Simulation summary

RbLiCrO4 (P63) by r2SCAN+rVV10 → E_form -2.18 eV per atom
Ca₃IrO₆ (P2₁/c) by r²SCAN → volume per atom 12.8 A^3/atom
Li₂BeH(NH₂)₃ (P1) by HSE06 → E_form -0.51 eV per atom
CeCu₂Ge₂ (I4/mmm) by PBE → shear modulus of elasticity 50.7 GPa, elastic modulus 129 GPa
RbBiMgPdO6 (P312) by r2SCAN+rVV10 → calculated band gap E_g 2.37 eV
RbPb₂ClF₄ (P4/mmm) by an optimally tuned hybrid (PBE-based) → tuned short-range Fock exchange fraction α 37.8 %, quadratic spread of the Wannier function used to tune the functional 2.11 Å²
LiFeO2 (Pna21) by r2SCAN+U → E_form -1.94 eV per atom [experiment: LiFeO2 (cubic, Fm-3m): formation enthalpy -769 kJ/mol (298 K)]
RbScCl₂F₂ (P4/mmm) by r²SCAN → net spin moment 0.00 Bohr magnetons per atom